4H-SiC, O_{C}-Ge_{Si}, 4H polytype, charge +1, spin 1/2, on the hexagonal site of C and the quasi-cubic site of Si, about Cs symmetry, nucleus: C with 3 Si at 1.86 to 1.87 Å and 1 Ge at 1.93 Å, 1.93 Å from the atom with the most spin by HSE06 hybrid DFT → ¹³C hyperfine tensor eigenvalue with the smallest absolute value 6.43 MHz, A(¹³C) principal value (second largest in magnitude) 6.44 MHz, ¹³C hyperfine principal value Azz (largest in magnitude) 22.4 MHz, core-polarization contribution to the ¹³C isotropic hyperfine coupling constant -4.58 MHz